SiO2 (space group P21/c) / HLE17 / electron effective mass: 0.61 m0; vs experiment: SiO2 (amorphous): electron mass 0.5 m_e (film, tunnelling effective mass, thermally grown thin oxide, Fowler-Nordheim tunnelling)
ScSn2TaO6 (space group Fm-3m) / SCAN+rVV10 / electron effective mass: 0.26 m0
AlN (space group Fm-3m), -3% uniaxial strain along [110], other dimensions held / DFT-PBEsol / electron effective mass: 0.37 m0
thortveitite (Sc2Si2O7) (space group C2/m), at 2.5 GPa / hybrid DFT (HSE06) / electron effective mass: 1.75 m0
AsNO (space group Cc), on the lattice of PNO / mTASK / electron effective mass: 0.56 m0
AlBN2 (space group P-4m2), +3% biaxial strain in the (110) plane, other dimensions held / DFT-PBEsol / electron effective mass: 0.42 m0
NbYPb2O6 (space group C2/m) / LMBJ / electron effective mass: 1.03 m0
Ga2O3 (space group Pnma), +2.25% [100] uniaxial strain / rev-vdW-DF2 / electron effective mass: 0.23 m0; vs experiment: Ga2O3 (β, C2/m): electron mass 0.28 m_e (isotropic average, n-type, optical Hall effect)
C2H4N2O2 (space group P21/c), at 3 GPa / LAK / electron effective mass: 1.08 m0
PtF4 (space group I41md), +0.75% [110] uniaxial strain / BEEF-vdW (remark: doubtful: the cell may not be fully relaxed) / electron effective mass: 4.23 m0
Zn2SnCd2Te5 (space group Cm), Cm-type order, 53% pairs of dissimilar atoms / rev-vdW-DF2 / electron effective mass: 0.53 m0
C6H5IN2 (space group P-1), under 4 GPa / EV93 (remark: doubtful) / electron effective mass: 1.62 m0